HSE06 predicts that a neutral Au-on-Ag antisite in Au4AgZn2Al (R-3m) (32-atom cell, from the pure elements) (remark: doubtful: it includes the strain energy of another functional's geometry) has a defect formation enthalpy ΔH_f of 0.06 eV.

MACE-MPA-0 (machine-learned potential) predicts that a neutral Ir-on-Ta antisite defect (Ir_Ta) in ZrTa2Ir9 (P4/mmm, #123) (relative to the pure elements, supercell of 24 atoms) has a defect formation enthalpy ΔH_f of 3.33 eV.

HSE06 gives a neutral Si-on-Pd antisite defect (Si_Pd) in Ba2Pd6SiP (R-3m, #166) (relative to the pure elements, supercell of 30 atoms) (remark: doubtful: it includes the strain energy of another functional's geometry) a defect formation enthalpy ΔH_f of 1.22 eV.

r²SCAN+SOC predicts that a neutral Sn vacancy (V_Sn) (next to 1 Ge and 3 Si) in Si3Ge2Sn (Pm, #6) (relative to the pure elements, supercell of 24 atoms) (remark: doubtful: it includes the strain energy of another functional's geometry) has a defect formation enthalpy ΔH_f of 1.63 eV.

r2SCAN gives a neutral W vacancy (V_W) (site 1 of 4) in Ta2W4CN5 (P3m1, #156) (relative to the pure elements, supercell of 48 atoms) a defect formation enthalpy ΔH_f of 0.93 eV.

SOGGA gives a neutral Cu vacancy (V_Cu) in CsCu4Se3 (P4/mmm, #123) (relative to the pure elements, supercell of 32 atoms) (remark: doubtful: it includes the strain energy of another functional's geometry) a defect formation enthalpy ΔH_f of 0.28 eV.

HSE06 predicts that a neutral B self-interstitial (B_i) in Ti4BTe2 (I4/m, #87) (relative to the pure elements, supercell of 28 atoms) (remark: doubtful: it includes the strain energy of another functional's geometry) has a defect formation enthalpy ΔH_f of -0.28 eV.

HSE06 predicts that a neutral La vacancy (V_La) in LaN2 (I4/mmm, #139) (24-atom host supercell, La-rich regime) (remark: doubtful: it includes the strain energy of another functional's geometry) has a defect formation enthalpy ΔH_f of 4.65 eV.

PBEsol gives a neutral Se vacancy (V_Se) (site 1 of 3) in ordered Cd0.75Zn0.25Se0.75Te0.25 (Pmm2, #25) (relative to the pure elements, supercell of 32 atoms) a defect formation enthalpy ΔH_f of 2.81 eV.

MACE-MPA-0 (machine-learned potential) predicts that a neutral Te vacancy (V_Te) (site 3 of 3) in ordered InTe0.375Se0.5S0.125 (P3m1, #156) (relative to the pure elements, supercell of 48 atoms) (remark: doubtful: it includes the strain energy of another functional's geometry) has a defect formation enthalpy ΔH_f of 1.19 eV.

MACE-MPA-0 (machine-learned potential) gives a neutral Zn vacancy (V_Zn) in Y3ZnAl2 (P4/mmm, #123) (relative to the pure elements, supercell of 24 atoms) a defect formation enthalpy ΔH_f of 1.33 eV.

PET-OMat-S (machine-learned potential) gives a neutral Co interstitial in Sc3CoAl5 (Amm2) (36-atom cell, from the pure elements) a defect formation enthalpy ΔH_f of 0.45 eV.

PET-OMat-S (machine-learned potential) gives a neutral Pt vacancy (next to 12 Pt) in ScPt7 (Fm-3m) (32-atom cell, Sc-rich) a defect formation enthalpy ΔH_f of 0.72 eV.

HSE06 predicts that a neutral In-on-Mg antisite (site 3 of 5) in Mg14InBi (P4/mmm) (32-atom cell, from the pure elements) (remark: doubtful: it includes the strain energy of another functional's geometry) has a defect formation enthalpy ΔH_f of 0.05 eV.

HSE06 predicts that a neutral Ca vacancy (V_Ca) in ordered CaMg0.5Zn0.5Bi2 (I-4m2, #119) (relative to the pure elements, supercell of 32 atoms) (remark: doubtful: it includes the strain energy of another functional's geometry) has a defect formation enthalpy ΔH_f of 2.66 eV.

r2SCAN predicts that a neutral Ag interstitial in Ca5Ag3 (Fmmm) (32-atom cell, Ag-rich) has a defect formation enthalpy ΔH_f of 0.48 eV.